First-principles data

AlMg (space group Pmma) / r2SCAN / density of states within about 0.4 eV of the Fermi level: 0.370 states/eV per atom / highest zone-centre vibration of the computed cell: 313.1 cm⁻¹
FeTi (space group Pm-3m) / PW91 / density of states within about 0.4 eV of the Fermi level: 0.373 states/eV per atom
linnaeite (tricobalt tetrasulfide), P replacing S, 12.5% P doping / PBEsol (remark: doubtful: the cells may differ in a second way, such as a distortion that only some of them made, so their differences needn't come from the stated change) / density of states within about 0.4 eV of the Fermi level: 0.620 states/eV per atom
MoSi3C4 (space group Cm), neutral C on the Si site (site 5 of 6), 32-atom host supercell / PBE / density of states within about 0.4 eV of the Fermi level: 0.230 states/eV per atom
VHfSe4 (space group P2_1/c) / r2SCAN / density of states within about 0.4 eV of the Fermi level: 0.402 states/eV per atom / spin polarisation near the Fermi level: 73.78 % / largest spin moment on one atom: 1.525 μB
W2Zr (space group Fd-3m) / TPSS / density of states within about 0.4 eV of the Fermi level: 0.487 states/eV per atom
Cd2PdPt (space group C2/m), neutral Cd on the Pt site, 36-atom host supercell / r2SCAN / density of states within about 0.4 eV of the Fermi level: 0.390 states/eV per atom
Al2Ga2N3P (space group P3m1), neutral Li interstitial, 32-atom host supercell / PBE+D3(BJ) / density of states within about 0.4 eV of the Fermi level: 0.111 states/eV per atom
HfTi2N3 (space group P2/m), O substituting for N (site 4 of 4), 1 in 12 / PBE / density of states within about 0.4 eV of the Fermi level: 0.421 states/eV per atom
Ti2ZrHfN2 (space group Cmmm) / r2SCAN / density of states within about 0.4 eV of the Fermi level: 0.468 states/eV per atom
Zr3Al4C6 (space group R-3m), P replacing C (next to 6 Zr), 16.7% P doping / PBEsol / density of states within about 0.4 eV of the Fermi level: 0.213 states/eV per atom
ReTi2B2 (space group P4/mbm), neutral native B interstitial, 30-atom host supercell / optB88-vdW / density of states within about 0.4 eV of the Fermi level: 0.298 states/eV per atom
Al8CdCu3 (space group Cmmm), Ag replacing Cu (site 2 of 2), 1 in every 6 substituted / PBE / density of states within about 0.4 eV of the Fermi level: 0.270 states/eV per atom
PtTaSe4 (space group P-3m1), In replacing Pt, 1 in every 4 substituted / rev-vdW-DF2 / density of states within about 0.4 eV of the Fermi level: 0.483 states/eV per atom
hafnium monocarbide (space group P6_3/mmc), neutral missing Hf atom, 32-atom host supercell / PBE / density of states within about 0.4 eV of the Fermi level: 0.267 states/eV per atom
SnHg3 (space group C2/m) / PBEsol / density of states within about 0.4 eV of the Fermi level: 0.402 states/eV per atom
NbTiSr2O6 (space group Fm-3m) / PBE / density of states within about 0.4 eV of the Fermi level: 0.214 states/eV per atom / highest zone-centre vibration of the computed cell: 760.8 cm⁻¹
Ga3In5Ir4 (space group P-43m), neutral Ga on the In site (site 3 of 3), 48-atom host supercell / r2SCAN / density of states within about 0.4 eV of the Fermi level: 0.456 states/eV per atom
tetragonal BaFe2As2 (space group I4/mmm) / PBEsol / density of states within about 0.4 eV of the Fermi level: 0.743 states/eV per atom
CoCuAl2 (space group P4/mmm), neutral Cu vacancy, 32-atom cell / PBEsol / density of states within about 0.4 eV of the Fermi level: 0.430 states/eV per atom / spin polarisation near the Fermi level: 3.07 % / largest spin moment on one atom: 0.352 μB
TaWMoP3 (space group P3m1) / PBEsol / density of states within about 0.4 eV of the Fermi level: 0.417 states/eV per atom
Al6NbTa (space group C2/m), neutral Ta on the Al site (next to 8 Al, 2 Nb and 2 Ta), 24-atom host supercell / PBEsol / density of states within about 0.4 eV of the Fermi level: 0.293 states/eV per atom
Ga2AsSb (space group R3m), neutral missing Sb atom (site 1 of 2), 32-atom host supercell / r2SCAN+D3(BJ)-ATM / density of states within about 0.4 eV of the Fermi level: 0.107 states/eV per atom
TaWSe4 (space group Pmmn) / r2SCAN (remark: doubtful) / density of states within about 0.4 eV of the Fermi level: 0.415 states/eV per atom
GaSbTe3 (space group R3m), Pb replacing Ga, 25% Pb doping / PBE+D3(BJ) / density of states within about 0.4 eV of the Fermi level: 0.416 states/eV per atom
Ga3PtEu (space group Fmm2) / PBEsol / density of states within about 0.4 eV of the Fermi level: 1.060 states/eV per atom / spin polarisation near the Fermi level: 60.13 % / largest spin moment on one atom: 6.671 μB
TiNbGe4 (space group F222) / PBE / density of states within about 0.4 eV of the Fermi level: 0.368 states/eV per atom
GaSiGe2 (space group P1), neutral native Ge interstitial, 32-atom host supercell / LDA / density of states within about 0.4 eV of the Fermi level: 0.366 states/eV per atom
W2GeSi3 (space group Cm), Ga replacing Ge, 16.7% Ga doping / r2SCAN / density of states within about 0.4 eV of the Fermi level: 0.172 states/eV per atom
molybdenum / PBEsol / density of states within about 0.4 eV of the Fermi level: 0.637 states/eV per atom
SnHfTe2Se2, two-dimensional (2D) nanosheet / PBEsol / density of states within about 0.4 eV of the Fermi level: 0.295 states/eV per atom
Si2CGe (space group P3m1), neutral Si on the C site (site 1 of 3), 36-atom host supercell / GFN1-xTB (tight binding) / density of states within about 0.4 eV of the Fermi level: 0.161 states/eV per atom